N(CH₃)₃* dissociating to CH₃N(CH₂)CH₃* + H* on Al/Cu-terminated η2-CuAl(001) (b < c < a); r2SCAN+rVV10//rev-vdW-DF2 (remark: the same calculation in rev-vdW-DF2 missed its lab check); activation barrier from the adsorbed reactant: 1.61 eV; energy of the transition state relative to the gas-phase reactant: 0.23 eV
reaction of Pt(CH₃)₂(CO)₂ with HCOOH to form Pt(HCOO)(CH₃)(CO)₂ and CH₄ in the gas phase; transition-state theory with Eckart tunneling on CCSD(T)//ωB97X-D3(BJ) (remark: the same calculation in ωB97M-V missed its lab check on rates; its basis overbinds saddles with such heavy atoms, so the barrier is probably too low); log10 of the rate constant in cm³ molecule⁻¹ s⁻¹ (100 °C, high-pressure limit): -31.1; log10 of the rate constant in cm³ molecule⁻¹ s⁻¹ (200 °C, high-pressure limit): -27.7; log10 of the rate constant in cm³ molecule⁻¹ s⁻¹ (300 °C, high-pressure limit): -25.4; log10 of the rate constant in cm³ molecule⁻¹ s⁻¹ (400 °C, high-pressure limit): -23.7
non-crystalline In–Ga–Zn oxide with [In]:[Ga]:[Zn] = 5:1:6, O atom (of a hydroxyl; neighbours Zn at 2.01 Å (which has 4 O), In at 2.21 Å (6 O), In at 2.22 Å (6 O); H at 0.984 Å; 0.98 Å from the defect) at interstitial H (charge +1; as a hydroxyl; nearest metals Zn at 2.4 Å, Ga at 2.5 Å, In at 2.7 Å, In at 2.7 Å and In at 3.0 Å), broadening width 1 eV, energies corrected to reproduce the experimental peak in ZnO; LAK with a full core hole on r2SCAN geometries (remark: such values missed their lab check; a learned potential made the glass; includes a lasting rearrangement of the glass); onset of the O K-edge absorption (where the cross-section reaches 0.25 Mb): 533.98 eV; centroid of the O K-edge absorption (over 528 to 548 eV): 539.38 eV; peak energy of the O K-edge absorption (the only peak): 539.1 eV
neutral aqueous hydrolysis of Sn(OH)₃–OSn(OH)₃ (a cluster mimicking SnO₂) at the Sn–O bond, +4 explicit H2O, pure H2O, hydrolysis; r2SCAN-D4/SMD//B3LYP-D4 (remark: this method missed its lab check; the metal has fewer neighbors than in many solids, so may react far more easily than its film; the metal may hold too few waters; ωB97M-V's barriers on metals are below measured ones; forms with a further bridge, which can be much lower, were left out); log10 of the Eyring rate per bond in s⁻¹ (25 °C, in pure water): 6.0
reactant complex of the gas-phase abstraction Ir(Me-amd)(CO)2 + OH → Ir(CH3NC(CH3)NCH2)(CO)2 + H2O, doublet; Me-amd: N,N'-dimethylacetamidinate; r2SCAN-D4//ωB97X-D3(BJ) (remark: not checked against measurements); enthalpy at 298 K relative to the separated reactants: -136.0 kJ/mol
a-GeSe, reaction Ge-Se + HCl → Ge-Cl + H-Se of one molecule with one Ge-Se bond, for a representative 2.43 Å Ge–Se bond, attacked Ge coordinated by 2 Se and 1 Ge, leaving Se by 2 Ge, Ge–Se–Ge angle 104°; r2SCAN+rVV10 (remark: a learned potential made the glass); zero-point correction to the energy of the molecule beside the bond before it reacts (relative to the free gas and the empty glass): 0.04 eV
initially bare Cu(110), then modified (added Br: 8.4 per nm²), recoil ejection of Br from the surface, kick along the outward normal to the Br atom, which has 2 Br-Cu bonds to the surface and is outermost, 0.72 nm² cell at 0 K; r2SCAN+rVV10 on r2SCAN geometries (remark: the same calculation in r2SCAN missed its lab check on differences between elements' cohesive energies); frozen-atom removal energy (to take neutral Br far away with every atom frozen): 3.22 eV
TS for inward diffusion of F at Rh(100), 10.4 fluorine adatoms per square nanometer (6 per cell), all left on the surface but the most weakly bound, which is between its best surface site and its best buried site no deeper than 2.15 Å; rev-vdW-DF2 (remark: rough, as the saddle is mainly a motion of other atoms; the saddle leads to a state with another adatom moved); vibrational frequency of F in the fixed host (lower of two modes across the path): 354 cm⁻¹; vibrational frequency of F in the fixed host (higher of two modes across the path): 389 cm⁻¹
the product complex of the gas-phase abstraction WOF4 + SiH3 → WOF3 + SiH3F, doublet; ωB97M-V//ωB97X-D3(BJ) (remark: not checked against measurements; strong spin-orbit coupling is left out); enthalpy at 298 K relative to the separated reactants: -157.4 kJ/mol
amorphous In-Ga-Zn oxide (In:Ga:Zn = 1:4:1), O atom (bonded to 2 Ga and 1 Zn; 3.33 Å from the defect) at an O vacancy (charge +2; the missing O was bonded to 2 Ga and 1 Zn; nearest metals Ga at 1.6 Å, Ga at 2.4 Å, Zn at 2.7 Å, Ga at 3.0 Å and Ga at 3.5 Å); HSE06 on r2SCAN geometries (remark: such values missed their lab check; a learned potential made the glass; includes a lasting rearrangement of the glass); quadrupole coupling C_Q of ¹⁷O: 4.23 MHz
interstitial H in amorphous In-Si oxide (In:Si = 14:1), mean over sites; r2SCAN + transition-state theory (remark: a learned potential made the glass; not checked against measurements); log10 of the lowest-barrier hop's rate per second (charge +1, the proton moves to another O, at 100 °C): 6.3; log10 of the lowest-barrier hop's rate per second (charge +1, the proton moves to another O, at 250 °C): 8.2; log10 of the lowest-barrier hop's rate per second (charge +1, the proton moves to another O, at 400 °C): 9.2
cubic AuAl₂ [Fm3̄m], Cr dopant on an Au site; PBEsol on r2SCAN geometries (remark: not checked against measurements); solution energy (against bulk Cr and bulk Au): 3.29 eV
single interstitial In atom in a-La₂O₃, averaged over the lowest-energy site in each cell; r2SCAN+rVV10 on r2SCAN geometries (remark: not checked against measurements; a learned potential made the glass; charge or spin leaves the guest in some cells); transition level above valence band (+1/0): 2.94 eV
In₂O₃ (Ia-3) doped on In sites at an atomic ratio Ce/(Ce + In) = 6.25% (1.9×10²¹ cm⁻³), periodically repeated neutral dopants, site with 6 O neighbors and point symmetry 2, r2SCAN lattice constants of the pristine host, no SOC; r²SCAN (remark: not checked against measurements; another form is close in energy, and other methods may prefer it; dopant states pin the Fermi level, so the carrier count is an estimate); Fermi level above the conduction band edge (undoped host with as many electrons in rigid bands): 1.007 eV; density of states at the Fermi level (undoped host with as many electrons in rigid bands): 1.3e+21 per eV per cm³
zinc-blende GaAs [F-43m], As on Ga's site next to Si on Ga's site, charge +1, Cs symmetry, local vibrational mode: the 3rd highest of 3; r²SCAN (remark: the cell may be too small); share of the mode's kinetic energy (on the defect's Si): 0.81; share of the mode's kinetic energy (on an As 2.40 Å from the defect's Si, the higher in share of 2 such): 0.08; share of the mode's kinetic energy (on an As 2.40 Å from the defect's Si, the lower in share of 2 such): 0.08; angle of the motion from a ⟨110⟩ direction (for the defect's Si): 0 degrees
reaction HfCp(NH)Cl3* → Hf(HCl)CpNCl2* on Hf/N-terminated HfN(100); harmonic transition-state theory on r2SCAN+rVV10//rev-vdW-DF2 (remark: the same calculation in rev-vdW-DF2 missed its lab check on barriers; probably too high; no saddle, and the path may rise further); log10 of the forward rate constant in s⁻¹ (200 °C): -19.2; log10 of the forward rate constant in s⁻¹ (300 °C): -13.2; log10 of the forward rate constant in s⁻¹ (400 °C): -9.0
reaction Hf(N(CH3)2)3(Cp)* → Hf(CH3NCH2)(N(CH3)2)2(Cp)* + H* on Si-terminated HfSi(210) (axes b < c < a); RPBE//rev-vdW-DF2 (remark: DFT didn't follow the whole path); energy of the transition state relative to the gas-phase reactant: 2.00 eV
hexagonal TiB₂ [P6/mmm], Ta dopant on a Ti site; r²SCAN; Bader charge of Ta: 1.55 e; magnetic moment of Ta: 0 μB; relaxation volume: 1.7 Å³; shortest Ta-B distance: 2.40 Å; shortest Ta-Ti distance: 3.03 Å
Ge(100)-(2×1) with two Cl atoms per dimer, one at each end, surface Cl atom (bonded to Hf of the adsorbate; 0.1 Å above the adsorbate-free surface's top heavy atom) beside reacted Hf(NMe2)4 (turned into C8H24ClHfN4 (with Cl from the slab, on Ge)), coverage 0.78 × 10¹⁴ cm⁻²; r2SCAN ΔSCF on r2SCAN+rVV10 geometries (remark: its lab check passed, but had no case like this; other products may be lower); core-level Cl 2p3/2 binding energy (from the vacuum level of the adsorbate-free surface, calibrated to one measured line): 203.48 eV
Ge(001) 2×1 surface without co-adsorbates, reaction SiH2Cl* → SiH2* + Cl* (decomposition of an adsorbed fragment; the group's Cl moves to a surface Ge atom that is three or more bonds from its site, and its Si atom bonds to a surface Ge atom that is two bonds from its site) at the two atoms of one dimer (Ge-SiH2Cl and Sn-Cl), 2.56 nm² surface cell; transition-state theory on r2SCAN+rVV10 (remark: this method missed its lab check on barriers; a higher saddle may lie on the way; a lower path may exist; a state with two lone dangling bonds may have a lower, spin-polarized form; other bonds change too; the reference surface relaxed to a lower form); log10 of the rate constant of crossing the barrier in s⁻¹ (300 °C): 1.0; log10 of the rate constant of crossing the barrier in s⁻¹ (400 °C): 2.7; log10 of the rate constant of crossing the barrier in s⁻¹ (500 °C): 3.9
one H atom captured in an O vacancy in a-InGaSnO_x (In:Ga:Sn = 4:1:1), mean value over the sites; DD-PBE0 (remark: a learned potential made the glass; not checked against measurements; in r2SCAN it would probably ionise first at some sites); lowest single-hop barrier (charge +1, from H on metal to a hydroxyl): 1.07 eV; lowest single-hop barrier (charge +1, H moves among the metals): 1.85 eV
GaSb, Hf dopant on a Ga site, [defect] = 1×10²⁰ cm⁻³, q = +1, ignoring scattering from mobile carriers; r2SCAN + T-matrix and Boltzmann transport (remark: this method missed its lab check on dopants that give free carriers; the defect's scattering is probably a little low); lattice thermal conductivity at 300 K (free paths limited by boundaries to 20 nm): 3.30 W/(m K); lattice thermal conductivity at 300 K (free paths limited by boundaries to 100 nm): 6.13 W/(m K); lattice thermal conductivity at 300 K (free paths limited by boundaries to 1000 nm): 10.2 W/(m K)
amorphous In-Zn oxide (In:Zn = 1:2), Zn atom (bonded to 5 O; 2.45 Å from the defect) at interstitial H (charge +1; as a hydroxyl; nearest metals Zn at 2.4 Å, Zn at 2.5 Å, Zn at 2.6 Å, In at 2.7 Å and Zn at 3.0 Å); HSE06 on r2SCAN geometries (remark: such values missed their lab check; a learned potential made the glass); quadrupole coupling C_Q of ⁶⁷Zn: 16.8 MHz
the reaction Pt(CH3)2(CO)2* → Pt(CH3)(CO)2* + CH3* on Si-terminated PtSi(011) (axes b < a < c) precovered with 17.7 Pt per nm², 1.58 nm² cell; harmonic transition-state theory on optB88-vdW//rev-vdW-DF2 (remark: the same calculation in rev-vdW-DF2 missed its lab check on clean surfaces' barriers; may be too fast, as any rise to the separated fragments isn't counted); log10 of the reaction probability per collision from the gas (300 °C): 0.0